Computed values

1. surface-fluorinated monoclinic HfO2(-111) (F coverage: 18.3 atoms/nm²), ligand transfer F* + SiCl(CH3)3 → Cl* + SiF(CH3)3, which hands Cl to a top Hf atom (originally bonded to 5 F and 3 O), 1.31 nm² cell: r²SCAN+rVV10 (remark: the starting site has a lower form; the surface is metastable, as it has a lower form) TS Bader partial charge on the reacting Hf atom 2.79 e, TS Bader partial charge on the reacting F atom -0.82 e, TS Bader partial charge on the reacting Si atom 2.91 e, TS Bader partial charge on the reacting Cl atom -0.64 e